Calculated properties

[r2SCAN] SrRh₂Ga₃ (P6/mmm, #191): Bader volume averaged over Sr sites = 18.5 Å^3, Bader volume averaged over Rh sites = 20.2 Å^3, Bader volume averaged over Ga sites = 16.8 Å^3
[r2SCAN] YbCuPb (P6₃/mmc, #194): Bader volume averaged over Yb sites = 17.2 Å^3, Bader volume averaged over Cu sites = 19.1 Å^3, Bader volume averaged over Pb sites = 31.2 Å^3
[r2SCAN] Ca₄InGeN₂ (Amm2, #38): Bader volume averaged over Ca sites = 14.1 Å^3, Bader volume averaged over In sites = 34.3 Å^3, Bader volume averaged over Ge sites = 34.7 Å^3, Bader volume averaged over N sites = 20.1 Å^3
[r2SCAN] VCoP (Pnma, #62): Bader volume averaged over V sites = 9.3 Å^3, Bader volume averaged over Co sites = 10.5 Å^3, Bader volume averaged over P sites = 14.3 Å^3
[r2SCAN] Y₃Zn₄Al₂ (C2/m, #12): Bader volume averaged over Y sites = 16.6 Å^3, Bader volume averaged over Zn sites = 23.5 Å^3, Bader volume averaged over Al sites = 19.9 Å^3
[r2SCAN] V4Mo5Cr (P4/mmm): Bader volume averaged over V sites = 10.7 Å^3, Bader volume averaged over Mo sites = 17.4 Å^3, Bader volume averaged over Cr sites = 11.6 Å^3
[r2SCAN+U] BaLaFeTiO₆ (F4̄3m, #216): Bader volume averaged over Ba sites = 19.8 Å^3, Bader volume averaged over La sites = 18.6 Å^3, Bader volume averaged over Fe sites = 7.2 Å^3, Bader volume averaged over Ti sites = 6.6 Å^3, Bader volume averaged over O sites = 12.1 Å^3
[r2SCAN] La₂Ga₃Ge₄ (Cmce, #64): Bader volume averaged over La sites = 22.2 Å^3, Bader volume averaged over Ga sites = 17.5 Å^3, Bader volume averaged over Ge sites = 23.6 Å^3
[r2SCAN] SmRu₄Sn₆ (I4̄2m, #121): Bader volume averaged over Sm sites = 19.9 Å^3, Bader volume averaged over Ru sites = 19.7 Å^3, Bader volume averaged over Sn sites = 22.3 Å^3
[r2SCAN+rVV10] La₄YTe₅ (I4/m, #87): Bader volume averaged over La sites = 24.7 Å^3, Bader volume averaged over Y sites = 17.9 Å^3, Bader volume averaged over Te sites = 42.1 Å^3
[r2SCAN] Sc₂Ag₃Zn₄ (P3̄m1, #164): Bader volume averaged over Sc sites = 11.5 Å^3, Bader volume averaged over Ag sites = 20.2 Å^3, Bader volume averaged over Zn sites = 16.5 Å^3
[r2SCAN] Na₂Ra₄W₂O₁₁ (Amm2, #38): Bader volume averaged over Na sites = 8.5 Å^3, Bader volume averaged over Ra sites = 27.1 Å^3, Bader volume averaged over W sites = 9.4 Å^3, Bader volume averaged over O sites = 15.3 Å^3
[r2SCAN+rVV10] Ba₂AuP₃ (Fmmm, #69): Bader volume averaged over Ba sites = 26.5 Å^3, Bader volume averaged over Au sites = 25.8 Å^3, Bader volume averaged over P sites = 26.5 Å^3
[r2SCAN+rVV10] AuS (gold monosulfide) (C2/m, #12): Bader volume averaged over Au sites = 21.5 Å^3, Bader volume averaged over S sites = 20.9 Å^3
[r2SCAN+rVV10] C14H15N5O6 (Pc): Bader volume averaged over C sites = 9.2 Å^3, Bader volume averaged over H sites = 5.4 Å^3, Bader volume averaged over O sites = 17.0 Å^3, Bader volume averaged over N sites = 12.1 Å^3
[r2SCAN] Mg₃MnS₄ (P4̄3m, #215): Bader volume averaged over Mg sites = 6.3 Å^3, Bader volume averaged over Mn sites = 14.4 Å^3, Bader volume averaged over S sites = 36.6 Å^3
[r2SCAN] CeGaSe2 (P21/m): Bader volume averaged over Ce sites = 20.6 Å^3, Bader volume averaged over Ga sites = 18.4 Å^3, Bader volume averaged over Se sites = 29.5 Å^3
[r2SCAN+rVV10] RbTmSnBr6 (P312): Bader volume averaged over Rb sites = 29.6 Å^3, Bader volume averaged over Tm sites = 14.7 Å^3, Bader volume averaged over Sn sites = 23.5 Å^3, Bader volume averaged over Br sites = 42.8 Å^3
[r2SCAN] Cu2NiSnSe4 (C2): Bader volume averaged over Cu sites = 14.9 Å^3, Bader volume averaged over Ni sites = 14.6 Å^3, Bader volume averaged over Sn sites = 22.0 Å^3, Bader volume averaged over Se sites = 27.9 Å^3
[r2SCAN] TaPt₅Cu₂ (I4/mmm, #139): Bader volume averaged over Ta sites = 11.5 Å^3, Bader volume averaged over Pt sites = 16.8 Å^3, Bader volume averaged over Cu sites = 10.4 Å^3
[r2SCAN+rVV10] Ba₂LaAlSe₅ (Cmc2₁, #36): Bader volume averaged over Ba sites = 27.1 Å^3, Bader volume averaged over La sites = 22.0 Å^3, Bader volume averaged over Al sites = 6.8 Å^3, Bader volume averaged over Se sites = 38.0 Å^3
[r2SCAN] KPrO2 (R-3m): Bader volume averaged over K sites = 19.7 Å^3, Bader volume averaged over Pr sites = 18.1 Å^3, Bader volume averaged over O sites = 17.4 Å^3
[r2SCAN] Pd₂Pt₃Zn (Fddd, #70): Bader volume averaged over Pd sites = 14.6 Å^3, Bader volume averaged over Pt sites = 16.4 Å^3, Bader volume averaged over Zn sites = 10.5 Å^3
[r2SCAN] Sm2Pd2Cd (P4/mbm): Bader volume averaged over Sm sites = 19.2 Å^3, Bader volume averaged over Pd sites = 24.6 Å^3, Bader volume averaged over Cd sites = 26.5 Å^3